First-principles data

| Crystal | Space group | Case | Functional | D(E) averaged from about 0.2 eV below to about 0.2 eV above EF [states/eV per atom] |
|---|---|---|---|---|
| V3W5 | P4/mmm, No. 123 | (110)-oriented surface, 10.9 Å thick layer | PBEsol | 0.727 |